Calculated properties

PBE+D3(BJ) gives Nb2Se3Te (P3m1, #156) a DOS near EF (about ±0.2 eV) of 0.978 states/eV per atom.